DFT results

At the HSE06 level, orthorhombic SnPbGeSi (I212121) (remark: doubtful: it includes the strain energy of another functional's geometry) shows a ΔE_mix vs. I212121 Sn2GeSi and I212121 Pb2GeSi of -0.426 meV per atom.